Simulation summary

| compound | functional | remark | transition-state energy relative to the separately adsorbed reactants [eV] |
|---|---|---|---|
| elementary step CH2CH* + O* → C2H2* + OH* on Mo(110) | r²SCAN+rVV10//rev-vdW-DF2 | the same calculation in rev-vdW-DF2 missed its lab check; a lower path, on which other bonds change too, may exist | 1.39 |